DFT results

O3RuSr(0 1 0) surface [Pnma, no. 62], sites: 1 by RPA, on RPBE's structures → RPA adsorption energy of CH3 0.20 eV